Calculations on a chlorine dopant on a sulfur site (next to 2 Hf and 1 Zr) in a sheet of HfZrTiS6 (x_Cl = 3.33%) with PBEsol yield a vacuum work function of 5.5 eV.
Calculations on a (10-11) film of W3Te4 (about 14 Å thick) with PBEsol yield a vacuum work function of 4.8 eV.
Calculations on a (100) slab of tetragonal Mg5Zr4 (space group I4/mmm) (thickness t = 9.8 Å) with rMS-RPBEl yield a vacuum work function of 3.1 eV.
With PBEsol, we obtain for the (001) surface of CaLa2Zn (space group Immm) (12.3 Å film) a vacuum work function of 2.6 eV.
Calculations on a (110) slab of tetragonal ScHf4Zn5 (space group P4/mmm) (thickness t = 6.9 Å) with HSE06 yield a vacuum work function of 4.3 eV.
With vdW-DF2, we obtain for a (11-20) slab of trigonal AgCu4Al3 (space group P3m1) (thickness t = 6.8 Å) a vacuum work function of 4.3 eV.
With PBEsol, we obtain for a thin (0001)-oriented layer of BaSn3 (roughly 8 Å in thickness, outermost Sn sites occupied by Pb) a vacuum work function of 3.6 eV.
Calculations on the (100) surface of IrB2 (space group Pmmn) (7.8 Å film) with PBEsol yield a vacuum work function of 5.3 eV.
Calculations on a sheet of TiSn2TaS8 with r2SCAN+SOC yield a vacuum work function of 5.8 eV.
With LDA, we obtain for a (001) film of Zr3Se4 (about 12 Å thick, with S for the outermost Se) a vacuum work function of 4.9 eV.
With HSE06, we obtain for a (101) slab of tetragonal Sc2GaSn3 (space group I41/amd) (thickness t = 8.2 Å) a vacuum work function of 3.7 eV.
With PBEsol, we obtain for a (010) slab of orthorhombic FeCo5Al6 (space group Cmmm) (thickness t = 12.0 Å) a vacuum work function of 4.9 eV.